First-principles data

formula & symmetry & system & method & remark & result \\
\hline
Ga₂PAs & Cmm2, no. 35 & -2% uniaxial strain along [100] & DFT (PBEsol) & doubtful & CBM effective mass 0.17 m₀ \\
ScCd₄ & I4/m, no. 87 & - & DFT (PBEsol) & - & DOS at the Fermi level 0.510 states/eV per atom \\
Au₃CuSn₄ & Pmma, no. 51 & +3% uniaxial strain along [001], other dimensions held & DFT (r2SCAN) & - & calculated band gap 0.00 eV \\
HfW₂O₆ & C2, no. 5 & - & DFT (LDA) & - & calculated band gap 0.25 eV \\
ThFe₄Al₈ & I4/mmm, no. 139 & - & MACE-MPA-0 (machine-learned potential) & - & modulus of rigidity (Hill average) 74.77 GPa; VRH-averaged elastic modulus E 185.0 GPa; C11 251.6 GPa; C12 26.66 GPa; C13 56.63 GPa; C33 276.1 GPa \\
Si₂N₂O & Cmc2₁, no. 36 & -0.8% biaxial strain in the (001) plane & DFT (PBEsol) & doubtful & hole eff. mass (directional harmonic avg.) 2.748 m₀ \\
AgCuMn₂Sb₂ & P4̄m2, no. 115 & +1.5% biaxial strain in the (001) plane, other dimensions held & DFT (PBEsol) & - & DOS within ~0.2 eV of E_F 0.537 states/eV per atom; largest local magnetic moment (spin contribution) 3.630 μB; strain-induced change in total energy 3.251 meV/atom; mean in-plane stress σ_∥ (positive = tensile) 2.064 GPa \\
BaSrZrTiO₆ & Pmm2, no. 25 & +1.5% uniaxial strain along [001] & rigid-ion Morse (force field) & doubtful & strain-induced change in total energy 2.426 meV/atom; applied uniaxial stress (σ > 0 for tension) 3.740 GPa \\
In₃Ga₂AlP₆ & Cm, no. 8 & +0.75% biaxial strain in the (001) plane & HSE06@PBE & - & calculated band gap 1.91 eV \\
monoclinic ZnWO₄ & - & +1% biaxial strain in the (001) plane & HSE06@PBE & - & calculated smallest valence-to-conduction band gap at the same k-point 4.701 eV \\
TiMo & Pm-3m & - & DFT (PBEsol) & - & DOS at the Fermi level 1.808 states/eV per atom; mean magnitude of the group velocity on the Fermi surface 4.276 10⁵ m/s; relative energy vs. the Cmmm polymorph 42.24 meV/atom \\
ScPb₂BiO₆ & Amm2, no. 38 & on the lattice of ScPb2NbO6 & DFT (r2SCAN) & - & calculated band gap 0.34 eV \\
W₂CrMoO₁₂ & Imm2, no. 44 & at 8 GPa & DFT (PBEsol) & - & average volume per atom 12.9 Å³/atom \\
SbI₃ & - & free-standing 2D crystal & DFT (LDA) & - & IP 6.16 eV \\
Ba₂Hf₂N₃F₃ & P4̄m2, no. 115 & - & DFT (PBE) & - & ΔH_f -2.29 eV atom⁻¹ \\
CaHfO₂ & R3m, no. 160 & - & DFT (PBE) & doubtful: it includes the strain energy of another functional's geometry & ΔH_f -2.55 eV atom⁻¹ \\
BaCaSn2O6 & P4/mmm & on the lattice of BaPbSn2O6 & DFT (PBEsol) & doubtful & hole eff. mass (directional harmonic avg.) 1.715 m₀ \\
GeSSe & P3m1, no. 156 & - & r2SCAN+rVV10 & - & CBM effective mass 0.31 m₀ \\
high-temperature tetragonal NbPO₅ & - & started as P4/n & DFT (PBEsol) & - & relative energy vs. the Pnma polymorph 19.10 meV/atom \\
SnMoS₄ & P2/m, no. 10 & on the lattice of SnMoSe4 & SCAN & - & calculated band gap 0.00 eV \\
OsNBr & P6̄m2, no. 187 & - & rVV10 & - & average volume per atom 15.4 Å³/atom \\
In4P3As & Cm & +1.5% biaxial strain in the (001) plane & DFT (PBEsol) & - & average volume per atom 26.5 Å³/atom \\
CaPbTi₂O₆ & Pmm2, no. 25 & - & PBE+U & doubtful & CBM effective mass 0.95 m₀ \\
MgLi & R3̄m, no. 166 & - & r2SCAN+rVV10 & doubtful: it includes the strain energy of another functional's geometry & ΔH_f -0.03 eV atom⁻¹ \\
Cs₂CdF₂Cl₂ & P4/mmm, no. 123 & - & DFT (LDA) & doubtful: it includes the strain energy of another functional's geometry & ΔH_f -2.23 eV atom⁻¹ \\
FeAgGa₂ & Amm2, no. 38 & - & DFT (PBE) & - & net magnetic moment μ 0.57 μB per atom \\
ZrFeH2 & Cmmm & - & MACE-MPA-0 (machine-learned potential) & - & modulus of rigidity (Hill average) 51.80 GPa; VRH-averaged elastic modulus E 140.9 GPa; Poisson's ratio (Hill) 0.360; aggregate compressional wave velocity V_P 5.875 km/s; transverse wave speed c_T in a polycrystalline solid 2.750 km/s; Debye temperature Θ_D from the average sound velocity 442.5 K \\
RbOH & Cmcm, no. 63 & -1% biaxial strain in the (001) plane & PET-OMat-S+D3(BJ) (machine-learned potential) & - & average volume per atom 16.8 Å³/atom \\
CsRbSn₂Cl₆ & P4/mmm, no. 123 & - & PET-OMAD-S+D3(BJ) (machine-learned potential) & - & incompressibility 26 GPa \\
SnZnO₂ & P3m1, no. 156 & at 12 GPa & DFT (LDA) & - & DOS within ~0.2 eV of E_F 0.173 states/eV per atom; mean magnitude of the group velocity on the Fermi surface 4.507 10⁵ m/s; ΔH relative to R3̄m 80.01 meV/atom \\
Al₂B₂N₃P & R3m, no. 160 & - & DFT (LDA) & doubtful: it includes the strain energy of another functional's geometry & ΔH_f -1.01 eV atom⁻¹ \\
Zn₅S₂Se₂Te & I4̄m2, no. 119 & +3% uniaxial strain along [001] & DFT (PBEsol) & - & average volume per atom 22.3 Å³/atom \\